At the r²SCAN level, Dy on an InAlP2(110) substrate shows an interface energy of -3.82 J/m².
At the r²SCAN level, CoAl on ZnO(000-1) shows an interface energy of -1.89 J/m².
At the r²SCAN level, Ir on a β-Ga2O3(100) substrate shows an interface energy of 3.12 J/m².
At the r²SCAN level, Rh3Se8 on a BP(110) substrate shows an interface energy of 1.49 J/m².
At the r²SCAN level, ScGe on a H-terminated diamond(110) substrate shows an interface energy of 0.15 J/m².
At the r²SCAN level, Ni2Si on a ZnS(110) substrate shows an interface energy of 1.26 J/m².
According to r²SCAN, RhIn on a GaP(100) substrate has an interface energy of 0.88 J/m².
According to r²SCAN, LuB2 on a Si(110) substrate has an interface energy of 1.21 J/m².